DFT results

| Formula | Symmetry | System | Method | Remark | Result |
|---|---|---|---|---|---|
| BaReF6(11-20) surface | R-3m | 7.5 Å film | SevenNet-0 (machine-learned potential) | - | E_surf 0.11 J/m^2 |
| InGa6As7 | R3 | Sb_As center (site 2 of 3), 1 in 14 | MACE-MPA-0 (machine-learned potential) | - | energy of substitution 0.58 eV |
| Ba9In4N | P-1 | - | rev-vdW-DF2 | - | electronic DOS in a window of about ±0.4 eV centered on the Fermi energy 0.999 states/eV per atom |
| ordered Cs2K0.5Li0.5FeF6 | R-3m | Ti_Fe center, 1 in 4 | PBEsol | - | net spin magnetisation per cell 14 μB; maximum atom-resolved spin moment 3.935 μB |
| Zr4GaPN2(11-20) surface | P-6m2 | 6.6 Å film | PBEsol | - | E_surf 2.00 J/m^2 |
| K3In2Br5(110) surface | I4/mmm | 9.8 Å film | HSE06 | - | mean nearest-neighbour distance 3.282 angstrom; distance between the top and bottom atomic planes of the slab 6.605 angstrom; minimum interatomic distance 3.253 angstrom |
| TiWB2 | Amm2 | (110) surface, 6.6 Å film | r2SCAN | - | workfunction 4.38 eV |
| Y5MoWS12 | C2 | - | PBEsol | - | heat of formation -1.58 eV per atom |
| WPt3 | P63/mmc | (10-10) surface, 9.5 Å film | HSE06 | - | calculated VBM–CBM gap 0.00 eV |
| KInSbH(11-20) surface | R3m | 13.6 Å film | HSE06 | - | distance between the top and bottom atomic planes of the slab 12.12 angstrom; minimum interatomic distance 1.815 angstrom |
| KNaMoO2F4 | P4/nmm | - | BLYP | doubtful: it includes the strain energy of another functional's geometry | heat of formation -2.61 eV per atom |
| Mg5CdS6 | C2/m | (010) surface, 16.6 Å film | HSE12 | - | calculated E_g (direct) 2.702 eV |
| Ni2Cu2Al3 | R3m | - | LDA | - | electronic DOS in a window of about ±0.4 eV centered on the Fermi energy 0.557 states/eV per atom |
| HfZrMoN3 | P63mc | Sn substituting for Mo, 1 in 8 | HSE06 | - | energy of substitution 2.66 eV |
| Pd2AuSe3 | P-3m1 | neutral V_Au center, 36-atom cell, from the pure elements | PET-OMAD-S (machine-learned potential) | - | E_form 0.29 eV |
| MgLaRu2Ge2 | P4mm | - | r2SCAN+rVV10 | - | electronic DOS in a window of about ±0.4 eV centered on the Fermi energy 0.390 states/eV per atom |